Relaxed structures from a DFT study of interstitial C at the Lomer edge dislocation in C (Fd-3m)

They can include metastable forms and reference structures, such as a clean host or a free molecule. Learned potentials proposed many of the starting structures, and made any amorphous part.

The defect in the dipole's cell (C561, charge +1, net moment 1 μB), relaxed in r2SCAN:
561
Lattice="12.608 -12.6352 -1.2587 12.6073 12.6352 1.2585 0 0 10.0687" pbc="T T T"
C 12.662 -11.222 -0.02
C 11.539 -10.263 -0.026
C 14.023 -10.343 -0.013
C 15.447 -7.683 -0.002
C 7.98 -7.57 -0.002
C 10.441 -7.621 -0.004
C 12.918 -7.648 -0.006
C 14.189 -6.761 -0.002
C 16.743 -6.786 0.001
C 6.723 -6.738 -0.001
C 9.223 -6.737 -0.002
C 11.687 -6.748 -0.003
C 5.481 -4.233 -0.001
C 7.959 -4.231 -0.001
C 10.391 -4.13 -0.001
C 12.85 -4.068 0
C 15.381 -4.04 0
C 17.964 -4.01 -0.004
C 20.61 -3.964 0.019
C 6.72 -3.433 -0.001
C 4.311 -3.304 -0.002
C 9.129 -3.303 -0.001
C 11.546 -3.188 0
C 14.04 -3.149 0.002
C 16.595 -3.102 0.003
C 22.027 -3.08 -0.01
C 19.219 -3.045 0.012
C 5.925 -0.848 -0.002
C 7.521 -0.848 -0.001
C 1.007 -0.461 -0.007
C 3.507 -0.542 -0.003
C 9.943 -0.544 0
C 12.453 -0.471 0.002
C 14.981 -0.427 0.004
C 23.718 -0.399 -0.016
C 17.577 -0.334 0.011
C 22.19 -2.175 1.232
C 23.567 -1.321 1.238
C 21.251 -1.052 1.16
C 22.841 1.491 1.231
C 12.626 -12.015 1.251
C 14.086 -9.461 1.256
C 11.594 -9.402 1.252
C 15.422 -8.589 1.258
C 10.412 -8.485 1.256
C 12.887 -8.533 1.256
C 6.722 -5.902 1.257
C 9.22 -5.891 1.257
C 11.682 -5.869 1.258
C 14.181 -5.858 1.26
C 16.734 -5.865 1.263
C 19.311 -5.858 1.262
C 5.468 -5.069 1.257
C 7.972 -5.066 1.257
C 10.429 -4.999 1.258
C 12.898 -4.962 1.26
C 15.426 -4.949 1.263
C 17.998 -4.933 1.268
C 6.72 -2.625 1.258
C 4.379 -2.438 1.257
C 9.062 -2.438 1.258
C 11.452 -2.295 1.26
C 13.94 -2.253 1.262
C 16.469 -2.197 1.269
C 18.969 -2.214 1.299
C 5.637 -1.674 1.257
C 7.805 -1.675 1.258
C 3.321 -1.43 1.256
C 10.121 -1.432 1.259
C 12.586 -1.36 1.261
C 15.094 -1.319 1.265
C 17.629 -1.25 1.275
C 5.179 1.192 1.257
C 8.275 1.189 1.259
C 2.558 1.326 1.252
C 10.907 1.311 1.26
C 13.442 1.361 1.261
C 15.921 1.429 1.262
C 18.254 1.665 1.257
C 20.447 1.658 1.266
C 6.724 2.075 1.259
C 3.99 2.193 1.256
C 9.467 2.186 1.26
C 12.069 2.256 1.26
C 14.583 2.296 1.261
C 16.989 2.431 1.255
C 21.71 2.441 1.267
C 19.348 2.613 1.26
C 5.423 4.903 1.26
C 8.012 4.904 1.26
C 10.603 4.948 1.259
C 13.143 4.968 1.258
C 15.617 5 1.258
C 18.08 5.061 1.258
C 6.713 5.843 1.262
C 9.293 5.855 1.26
C 11.86 5.864 1.258
C 14.365 5.875 1.257
C 16.83 5.89 1.258
C 15.655 8.503 1.257
C 10.641 8.6 1.25
C 13.191 8.565 1.254
C 14.498 9.448 1.255
C 12.001 9.491 1.251
C 19.921 -1.23 1.449
C 12.654 -11.226 2.522
C 11.53 -10.272 2.525
C 14.02 -10.344 2.522
C 15.446 -7.683 2.521
C 7.979 -7.57 2.514
C 10.44 -7.621 2.516
C 12.917 -7.649 2.518
C 14.189 -6.762 2.52
C 16.742 -6.788 2.523
C 6.723 -6.738 2.515
C 9.223 -6.737 2.515
C 11.687 -6.748 2.517
C 5.48 -4.232 2.516
C 7.959 -4.231 2.516
C 10.39 -4.13 2.517
C 12.849 -4.068 2.52
C 15.379 -4.042 2.529
C 20.596 -3.982 2.507
C 6.719 -3.433 2.516
C 4.309 -3.304 2.515
C 9.128 -3.303 2.517
C 11.545 -3.188 2.519
C 14.038 -3.149 2.523
C 16.591 -3.107 2.534
C 21.998 -3.083 2.503
C 5.925 -0.848 2.516
C 7.521 -0.849 2.517
C 0.972 -0.468 2.511
C 3.503 -0.543 2.515
C 9.943 -0.544 2.518
C 12.452 -0.471 2.52
C 20.614 -0.54 2.48
C 23.516 -0.513 2.506
C 14.979 -0.426 2.523
C 17.573 -0.325 2.529
C 5.012 0.317 2.516
C 8.442 0.312 2.518
C 11.046 0.427 2.519
C 2.432 0.457 2.514
C 13.578 0.474 2.521
C 16.091 0.541 2.525
C 22.951 0.736 2.493
C 20.111 0.839 2.528
C 18.509 0.858 2.521
C 6.722 2.998 2.518
C 4.049 3.095 2.517
C 9.4 3.09 2.518
C 11.985 3.15 2.518
C 14.493 3.189 2.518
C 16.921 3.299 2.517
C 21.76 3.31 2.514
C 19.34 3.425 2.516
C 5.411 3.972 2.519
C 8.032 3.971 2.519
C 10.636 4.035 2.518
C 13.184 4.071 2.517
C 15.654 4.129 2.516
C 18.094 4.224 2.516
C 20.578 4.229 2.514
C 16.829 6.738 2.516
C 9.289 6.783 2.518
C 11.859 6.773 2.515
C 14.365 6.758 2.516
C 15.616 7.632 2.515
C 7.995 7.726 2.52
C 10.6 7.69 2.513
C 13.143 7.668 2.514
C 14.594 10.344 2.516
C 12.111 10.387 2.513
C 13.461 11.285 2.51
C 17.953 -4.03 2.554
C 19.192 -3.092 2.565
C 12.483 -12.148 3.764
C 14.083 -9.465 3.78
C 11.584 -9.412 3.779
C 15.42 -8.593 3.78
C 10.407 -8.491 3.773
C 12.883 -8.541 3.778
C 6.721 -5.903 3.774
C 9.22 -5.892 3.775
C 11.681 -5.869 3.776
C 14.181 -5.859 3.781
C 16.733 -5.869 3.791
C 19.312 -5.859 3.783
C 5.467 -5.069 3.774
C 7.971 -5.066 3.775
C 10.429 -4.999 3.776
C 12.898 -4.963 3.779
C 15.426 -4.951 3.785
C 17.994 -4.94 3.798
C 6.719 -2.625 3.775
C 4.374 -2.437 3.773
C 9.063 -2.437 3.776
C 11.457 -2.295 3.778
C 13.961 -2.253 3.781
C 16.549 -2.194 3.789
C 22.02 -2.21 3.77
C 19.256 -2.144 3.825
C 5.634 -1.674 3.775
C 7.804 -1.675 3.775
C 3.313 -1.429 3.773
C 10.123 -1.432 3.777
C 12.593 -1.358 3.779
C 15.121 -1.311 3.784
C 20.761 -1.279 3.788
C 23.474 -1.321 3.775
C 17.746 -1.206 3.794
C 5.178 1.192 3.776
C 8.275 1.189 3.776
C 2.555 1.326 3.776
C 10.907 1.311 3.777
C 13.441 1.362 3.778
C 15.917 1.432 3.781
C 22.815 1.47 3.767
C 18.24 1.675 3.779
C 20.437 1.654 3.774
C 6.724 2.075 3.777
C 3.989 2.193 3.777
C 9.466 2.186 3.777
C 12.069 2.256 3.777
C 14.58 2.298 3.778
C 16.982 2.437 3.78
C 21.7 2.436 3.759
C 19.342 2.614 3.774
C 5.422 4.902 3.779
C 8.012 4.903 3.778
C 10.602 4.948 3.776
C 13.142 4.968 3.775
C 15.617 5 3.775
C 18.079 5.061 3.774
C 6.712 5.841 3.78
C 9.292 5.854 3.776
C 11.859 5.864 3.775
C 14.365 5.875 3.775
C 16.829 5.89 3.774
C 15.652 8.503 3.774
C 10.629 8.601 3.77
C 13.185 8.564 3.773
C 14.494 9.447 3.773
C 11.989 9.488 3.77
C 12.62 -11.262 5.024
C 13.992 -10.371 5.03
C 11.486 -10.32 5.023
C 12.915 -7.652 5.035
C 15.445 -7.686 5.04
C 7.978 -7.571 5.031
C 10.437 -7.624 5.031
C 11.686 -6.751 5.033
C 14.188 -6.764 5.038
C 16.742 -6.789 5.043
C 6.723 -6.739 5.032
C 9.222 -6.739 5.032
C 5.479 -4.233 5.032
C 7.959 -4.231 5.033
C 10.392 -4.13 5.034
C 12.855 -4.067 5.037
C 15.395 -4.036 5.042
C 20.618 -3.986 5.045
C 6.719 -3.433 5.033
C 4.307 -3.304 5.032
C 9.129 -3.303 5.034
C 11.549 -3.187 5.036
C 14.05 -3.147 5.039
C 16.626 -3.097 5.047
C 21.988 -3.101 5.034
C 5.923 -0.848 5.033
C 7.52 -0.848 5.034
C 0.987 -0.466 5.027
C 3.499 -0.543 5.031
C 9.944 -0.544 5.035
C 12.456 -0.471 5.037
C 14.988 -0.425 5.04
C 23.66 -0.424 5.018
C 17.595 -0.318 5.044
C 21.014 -0.339 5.013
C 5.004 0.313 5.033
C 8.442 0.312 5.035
C 2.402 0.433 5.031
C 11.047 0.427 5.036
C 13.58 0.475 5.038
C 16.095 0.544 5.04
C 22.581 0.556 5.007
C 18.526 0.841 5.035
C 20.129 0.839 5.033
C 6.722 2.998 5.036
C 4.048 3.094 5.037
C 9.4 3.09 5.036
C 11.984 3.151 5.036
C 14.492 3.19 5.036
C 16.917 3.301 5.037
C 21.755 3.304 5.026
C 19.337 3.426 5.032
C 5.41 3.971 5.038
C 8.032 3.971 5.037
C 10.636 4.035 5.035
C 13.183 4.071 5.035
C 15.653 4.13 5.036
C 18.092 4.225 5.033
C 20.576 4.227 5.029
C 16.828 6.738 5.033
C 9.288 6.782 5.034
C 11.857 6.772 5.032
C 14.364 6.758 5.033
C 15.615 7.631 5.032
C 7.997 7.725 5.037
C 10.598 7.689 5.031
C 13.141 7.667 5.032
C 14.577 10.343 5.028
C 12.054 10.382 5.024
C 13.436 11.286 5.03
C 17.987 -3.996 5.057
C 19.284 -3.036 5.067
C 12.483 -12.151 6.282
C 14.074 -9.476 6.288
C 11.576 -9.425 6.28
C 12.876 -8.55 6.286
C 15.415 -8.599 6.292
C 10.406 -8.493 6.286
C 6.722 -5.903 6.291
C 9.22 -5.892 6.291
C 11.682 -5.869 6.291
C 14.184 -5.857 6.294
C 16.741 -5.859 6.301
C 19.319 -5.853 6.302
C 5.468 -5.069 6.291
C 7.972 -5.067 6.291
C 10.43 -4.999 6.292
C 12.9 -4.962 6.294
C 15.433 -4.946 6.298
C 18.014 -4.917 6.307
C 6.72 -2.625 6.292
C 4.376 -2.438 6.29
C 9.064 -2.437 6.292
C 11.46 -2.295 6.294
C 13.967 -2.252 6.297
C 16.565 -2.189 6.302
C 22.069 -2.187 6.286
C 19.297 -2.089 6.314
C 5.635 -1.675 6.291
C 7.805 -1.675 6.292
C 3.316 -1.432 6.289
C 10.125 -1.432 6.293
C 12.596 -1.358 6.295
C 15.128 -1.31 6.298
C 23.525 -1.304 6.282
C 17.762 -1.197 6.304
C 20.885 -1.192 6.289
C 5.173 1.19 6.292
C 8.275 1.189 6.294
C 2.543 1.317 6.29
C 10.907 1.312 6.294
C 13.442 1.362 6.295
C 15.919 1.431 6.297
C 22.755 1.445 6.272
C 18.247 1.667 6.296
C 20.424 1.669 6.29
C 6.723 2.074 6.294
C 3.981 2.187 6.292
C 9.466 2.186 6.294
C 12.069 2.256 6.294
C 14.581 2.297 6.295
C 16.985 2.432 6.296
C 21.684 2.439 6.283
C 19.335 2.617 6.292
C 5.423 4.902 6.298
C 8.012 4.904 6.296
C 10.602 4.948 6.294
C 13.142 4.968 6.293
C 15.617 5 6.293
C 18.078 5.061 6.292
C 6.715 5.842 6.299
C 9.292 5.854 6.295
C 11.858 5.865 6.292
C 14.365 5.875 6.292
C 16.829 5.89 6.292
C 15.65 8.503 6.289
C 10.628 8.599 6.289
C 13.181 8.566 6.287
C 14.489 9.448 6.288
C 11.979 9.488 6.287
C 12.631 -11.256 7.54
C 13.996 -10.37 7.544
C 11.499 -10.308 7.531
C 12.915 -7.652 7.544
C 15.446 -7.685 7.549
C 7.979 -7.571 7.549
C 10.438 -7.623 7.545
C 11.686 -6.75 7.547
C 14.188 -6.764 7.548
C 9.222 -6.738 7.548
C 5.48 -4.233 7.55
C 7.96 -4.231 7.55
C 6.72 -3.434 7.55
C 4.31 -3.305 7.549
C 22.011 -3.085 7.549
C 5.923 -0.848 7.55
C 0.993 -0.466 7.543
C 3.502 -0.543 7.548
C 23.681 -0.414 7.536
C 21.077 -0.303 7.539
C 5.003 0.312 7.55
C 2.402 0.43 7.547
C 22.589 0.566 7.529
C 21.752 3.311 7.543
C 20.574 4.229 7.548
C 16.829 6.738 7.55
C 11.859 6.773 7.55
C 14.364 6.759 7.549
C 15.615 7.632 7.549
C 13.141 7.669 7.548
C 14.585 10.34 7.546
C 12.074 10.384 7.543
C 13.451 11.28 7.544
C 16.743 -6.787 7.553
C 6.723 -6.739 7.551
C 10.393 -4.13 7.55
C 12.856 -4.067 7.552
C 15.396 -4.035 7.555
C 17.994 -3.982 7.563
C 20.629 -3.966 7.564
C 9.13 -3.303 7.551
C 11.55 -3.187 7.552
C 14.051 -3.147 7.554
C 16.629 -3.094 7.559
C 19.307 -2.999 7.575
C 7.52 -0.848 7.551
C 9.944 -0.544 7.552
C 12.456 -0.471 7.553
C 14.99 -0.425 7.556
C 17.6 -0.32 7.56
C 8.443 0.312 7.552
C 11.048 0.427 7.553
C 13.581 0.475 7.554
C 16.098 0.543 7.557
C 18.537 0.835 7.556
C 20.145 0.847 7.552
C 6.722 2.998 7.553
C 4.046 3.091 7.551
C 9.4 3.09 7.553
C 11.985 3.151 7.553
C 14.493 3.189 7.553
C 16.921 3.296 7.555
C 19.334 3.427 7.552
C 5.409 3.97 7.554
C 8.032 3.971 7.554
C 10.636 4.036 7.553
C 13.184 4.071 7.552
C 15.655 4.128 7.553
C 18.092 4.225 7.552
C 9.291 6.782 7.556
C 8.004 7.726 7.562
C 10.601 7.689 7.55
C 12.502 -12.144 8.801
C 14.085 -9.464 8.799
C 11.592 -9.405 8.789
C 15.421 -8.592 8.805
C 10.411 -8.488 8.804
C 12.886 -8.538 8.798
C 6.722 -5.903 8.809
C 9.22 -5.892 8.807
C 11.682 -5.869 8.807
C 14.182 -5.859 8.808
C 16.736 -5.863 8.809
C 19.316 -5.851 8.816
C 5.468 -5.069 8.809
C 7.972 -5.066 8.808
C 10.43 -4.999 8.808
C 12.899 -4.963 8.809
C 15.428 -4.949 8.81
C 18.003 -4.925 8.813
C 6.721 -2.625 8.809
C 4.378 -2.438 8.808
C 9.064 -2.437 8.809
C 11.458 -2.295 8.81
C 13.962 -2.253 8.812
C 16.552 -2.192 8.816
C 22.102 -2.175 8.801
C 19.258 -2.086 8.845
C 5.637 -1.675 8.808
C 7.806 -1.675 8.809
C 3.321 -1.432 8.806
C 10.124 -1.432 8.81
C 12.594 -1.358 8.811
C 15.123 -1.311 8.813
C 23.554 -1.296 8.797
C 17.752 -1.204 8.821
C 20.979 -1.141 8.809
C 5.175 1.191 8.808
C 8.275 1.189 8.81
C 2.547 1.318 8.805
C 10.907 1.311 8.811
C 13.442 1.361 8.812
C 15.921 1.429 8.814
C 22.791 1.475 8.782
C 18.257 1.656 8.818
C 20.437 1.681 8.808
C 6.723 2.073 8.81
C 3.982 2.187 8.808
C 9.467 2.186 8.811
C 12.069 2.256 8.811
C 14.583 2.296 8.812
C 16.991 2.427 8.815
C 21.697 2.45 8.8
C 19.339 2.617 8.813
C 5.424 4.903 8.812
C 8.013 4.905 8.813
C 10.603 4.948 8.812
C 13.143 4.968 8.81
C 15.617 5 8.81
C 18.079 5.061 8.81
C 6.715 5.845 8.815
C 9.293 5.855 8.814
C 11.86 5.864 8.809
C 14.365 5.875 8.809
C 16.83 5.89 8.809
C 15.653 8.502 8.807
C 10.638 8.603 8.807
C 13.187 8.565 8.805
C 14.496 9.446 8.805
C 11.991 9.489 8.803
C 21.259 -0.193 10.018
C 22.648 0.607 10.024
C 5.006 0.313 10.067
C 8.443 0.311 10.069
C 2.409 0.433 10.064
C 11.047 0.427 10.07
C 13.579 0.474 10.071
C 16.094 0.539 10.074
C 18.545 0.814 10.08
C 20.192 0.855 10.069
C 6.723 2.998 10.069
C 4.049 3.094 10.066
C 9.4 3.09 10.07
C 11.985 3.15 10.07
C 14.494 3.189 10.07
C 16.921 3.298 10.069
C 21.76 3.308 10.066
C 19.34 3.425 10.07
C 5.41 3.971 10.069
C 8.032 3.971 10.07
C 10.637 4.035 10.07
C 13.184 4.071 10.069
C 15.655 4.129 10.068
C 18.094 4.224 10.07
C 20.579 4.228 10.068
C 16.829 6.738 10.067
C 9.292 6.786 10.073
C 11.861 6.772 10.066
C 14.366 6.758 10.067
C 15.617 7.631 10.067
C 8.002 7.738 10.079
C 10.605 7.689 10.065
C 13.145 7.668 10.065
C 14.592 10.34 10.064
C 12.091 10.387 10.06
C 13.462 11.282 10.061
